DFT results

DFT-r2SCAN run on wurtzite GaN (P63mc), (10-10) surface, 5.5 Å film finished: ionization potential = 5.99 eV [observed: GaN (P63mc): ionisation energy 7.5 eV (p-type; sum of electron affinity and band gap)]
DFT-PBE run on hexagonal close-packed Ti, Zr on a lattice site (ZrTi), substituted fraction x = 1/36 finished: lattice constant a = 2.947 Å, lattice constant c = 4.672 Å, mean distance from the doped site to its 12 nearest neighbours = 2.966 Å, change in volume per atom = 0.983 %
DFT-PBEsol run on trigonal MgGeN2 (P3m1, no. 156), neutral vacant Mg site (VMg), biaxially strained by -2.25% in the (0001) plane (ordered-cell indices), supercell of 36 atoms finished: mean outward shift of the defect site's first shell of neighbours = -0.043 Å, largest shift of a host atom = 0.123 Å
HSEsol run on Bi3SbAs2Se3Te6, sheet (remark: doubtful) finished: ionization potential = 5.86 eV
DFT-r2SCAN run on Cu4InGa3O8 (P2/m), Hg substituting for Cu (site 1 of 2), 1 in 8 finished: substitution energy = 1.80 eV
DFT-PBEsol run on orthorhombic WCuAl4 (Cmme, no. 67) finished: lattice constant a = 5.239 Å, lattice constant b = 8.778 Å, lattice constant c = 8.583 Å
DFT-PBEsol run on monoclinic YScSiO5 (C2, no. 5), substitutional F on the O site (FO) (site 3 of 10), substituted fraction x = 1/20 finished: net spin moment of the cell = 1 μB, largest spin moment on one atom = 0.200 μB
DFT-PBEsol run on LaBiO3 (R3c), Pb substituting for Bi, 1 in 6 finished: calculated widest gap near the Fermi level = 2.521 eV, calculated gap between filled and empty levels = 0.185 eV
r2SCANh run on Cs2AuCuO2 (C2/m), (010) surface, 5.8 Å film finished: calculated band gap = 1.79 eV
PBE+D3(BJ) run on (100) tetragonal LaTeF surface (P4/nmm, no. 129), d_slab = 8.5 Å (remark: doubtful: it includes the strain energy of another functional's geometry) finished: surface energy = 0.83 J/m2
rev-vdW-DF2 run on Fe4AsP (P4mm), Zn substituting for As, 25% Zn (remark: not the ground state) finished: density of states within about 0.4 eV of the Fermi level = 1.015 states/eV per atom, spin polarisation near the Fermi level = -57.94 %, net spin moment of the cell = 25.77 μB, largest spin moment on one atom = 2.128 μB
DFT-PBEsol run on rhombohedral Hf3Zr2C5 (R-3m, no. 166), substitutional P on the C site (PC) (next to 6 Zr), doped with 20% phosphorus finished: density of states within about 0.4 eV of the Fermi level = 0.178 states/eV per atom